DFT results

crystal	space group	system	functional	result
CoNi2InSb	P-6m2	+1.5% uniaxial strain along [1-100], other dimensions held	DFT (r2SCAN)	mean distance to the nearest neighbour 2.474 Å; shortest distance from In to its first shell of neighbours 2.577 Å; longest distance from In to its first shell of neighbours 2.756 Å
YGaO$_3$	Imma, No. 74	-	DFT-PBEsol	shear modulus (Hill average) 63.91 GPa; Young's modulus (Hill average) 171.6 GPa; Poisson's ratio (Hill average) 0.343; longitudinal speed of sound in a polycrystal 6.548 km/s; transverse speed of sound in a polycrystal 3.202 km/s
Ba$_4$ZnO$_5$	I4, No. 79	-	hybrid DFT (HSE06)	calculated band gap 3.78 eV
NbRu$_2$Al$_3$	P4/mmm, No. 123	-	DFT (LDA)	density of states within about 0.2 eV of the Fermi level 0.717 states/eV per atom
Zr$_3$Ir$_2$Si$_4$	C2/m, No. 12	-	DFT-PBEsol	density of states within about 0.2 eV of the Fermi level 0.431 states/eV per atom
Hg$_2$BeSTe$_2$	I-4m2, No. 119	-	HSE12	calculated smallest direct gap 1.169 eV
HfMnAu6	C2/m	+2.4% uniaxial strain along [010]	DFT (r2SCAN)	volume 17.6 Å³/atom
CoRuNi2	Pmm2	P4mm order	BEEF-vdW	net moment 0.50 μB/atom